DFT results

| compound | space group | theory | electron effective mass m* [m_0] |
|---|---|---|---|
| SiSeBr | P2/m | r2SCAN+rVV10 | 0.43 |
| CsBS3O11 | P21/c | r2SCAN | 0.80 |
| ilmenite-type ZnGeO3 | R-3 | r2SCAN | 0.26 |
| CaTa2O6 | Pm-3 | r2SCAN | 0.52 |
| KCr2SnO8 | P1 | r2SCAN+U | 12.00 |
| CsTl2CaCl5 | Immm | r2SCAN+rVV10 | 1.50 |
| Cs3KAu2Bi2 | Pm | r2SCAN+rVV10 | 0.33 |
| Ba2ZnTeSe5 | Cmc21 | r2SCAN+rVV10 | 0.35 |
| Zn2(O2)F4 | C2/m | r2SCAN+rVV10 | 18.00 |
| CaLa2PtO6 | P21/c | r2SCAN | 2.40 |
| TlAuBr6 | P-1 | r2SCAN+rVV10 | 0.94 |
| CrV4S8 | P63/mmc | r2SCAN | 3.90 |
| KNa2CeCl8 | P2/m | r2SCAN+rVV10 | 0.54 |
| GaSbS3 | P21/c | r2SCAN+rVV10 | 0.97 |
| KNa2HfCl8 | P2/m | r2SCAN+rVV10 | 0.36 |
| NH4RbBr2 | I41/amd | r2SCAN | 0.40 |